Crystal  System  Functional  Remark  Si–Cl distance (attacked atom to the molecule's Cl) [Å]
fluorosilicate glass (SiOF) with 7% F (modelled as Si36F8O68)  reaction Si-F + HCl → Si-Cl + HF of one molecule with one Si-F bond, at one 1.58 Å bond picked as typical, with the attacked Si bonded to F at 1.58, O at 1.60, O at 1.60 and O at 1.63 Å, and the leaving F to 1 Si, in the product  r2SCAN+rVV10  the glass is a bond-switching model  2.01
amorphous porous organosilicate (SiCOH) with a 2:3 molar ratio of methyl groups to silicon (Si27C18O45H54 structural model)  reaction Si-CH3 + HCl → Si-Cl + CH4 of one molecule with one Si-CH3 bond, at one 1.84 Å bond picked for a low transition state, with the attacked Si bonded to O at 1.62, O at 1.62, O at 1.63 and C at 1.84 Å, and the leaving C to 3 H and 1 Si at angles of 111°, 111° and 112° to the bond, in the product  r2SCAN+rVV10  the glass is a bond-switching model  2.04
OH-containing amorphous SiO2 (OH/Si molar ratio 1/6, cell composition Si36O75H6)  reaction Si-OH + HCl → Si-Cl + H2O of one molecule with one Si-OH bond, at one 1.62 Å bond picked as typical, with the attacked Si bonded to 4 O, and the leaving O to 1 H and 1 Si at an angle of 115° to the bond, in the product  r2SCAN+rVV10  the glass is a bond-switching model  2.03
carbon-doped oxide (SiCOH) with one CH3 per Si (amorphous Si22C22O33H66 model)  reaction Si-CH3 + HCl → Si-Cl + CH4 of one molecule with one Si-CH3 bond, after reaction at a single typical site (originally: bond length 1.84 Å, attacked Si with 3 O and 1 C neighbors, departing C with 3 H and 1 Si at 111°, 111° and 111° to the bond)  r2SCAN+rVV10  the glass is a bond-switching model  2.05